At the rev-vdW-DF2 level, the band of the symmetric Si-H stretch of SiH2 bonded to I and O (one mode per cell) at the reacting site before the step O-SiH2I* + H2O → O-SiH2(OH)* + HI (earlier: SiH2I2 binds at O-H and loses I as HI) on low-cristobalite SiO₂(101) (single-silanol coverage: 4.9 nm⁻²) (1.6 nm² supercell) shows a mean length of the stretching bonds of 1.483 Å.
At the DFT-PBEsol level, the band of the O-H stretch of weakly hydrogen-bonded OH bonded to two Al (the lower in wavenumber of 2 such; one mode per cell) at the reacting site after the step O-H* + MoOCl4 → O-MoOCl3* + HCl on hydroxyl-terminated α-Al₂O₃(0001) (15.3 μ-OH/nm²) (1.4 nm² supercell) (remark: the product may have lower forms) shows a mean length of the stretching bonds of 0.989 Å.
According to rev-vdW-DF2, the band of the antisymmetric C-H stretch of CH3 bonded to N (the higher in wavenumber of 2 such; 4 modes per cell) at the reacting site after the step Hf(NEtMe)4 → Hf(NEtMe)3* + NEtMe* on pristine β-Si₃N₄(0001) (1.5 nm² supercell) (remark: the product may have lower forms) has a mean length of the stretching bonds of 1.101 Å.
According to r2SCAN+rVV10, the band of the C-H stretch of CH bonded to two C and Hf (5 modes per cell) at the reacting site after the step Si-H* + HfCp(NMe2)3 → Si-Hf(C5H5)(NMe2)2* + HNMe2 on Si(100)-(2×1), with one H on each dimer atom (1.2 nm² cell) (remark: the product may have lower forms) has a mean length of the stretching bonds of 1.081 Å and a Cartesian force constant between the bond's two atoms (along the bond) of 33.6 eV/Å².
At the r2SCAN+rVV10 level, the band of the O-H stretch of weakly hydrogen-bonded OH bonded to two Hf (one mode per cell) at the reacting site after the step OH* + aniline → NHPh* + H2O on hydroxylated monoclinic HfO₂(1̄11) with terminal and bridging OH densities of 2.3 and 2.3 nm⁻² respectively (1.3 nm² supercell) (remark: the product may have lower forms) shows a mean length of the stretching bonds of 0.973 Å, a Cartesian force constant between the bond's two atoms (along the bond) of 44.1 eV/Å² and a hydrogen-bond length from H to N of 2.31 Å.
According to rev-vdW-DF2, the band of the O-H stretch of weakly hydrogen-bonded OH bonded to Ga (2 modes per cell) on hydroxylated (010)-oriented β-Ga₂O₃ surface with 5.8 × 10¹⁴ terminal and 5.8 × 10¹⁴ bridging OH per cm² (1.4 nm² supercell) has a mean length of the stretching bonds of 0.977 Å.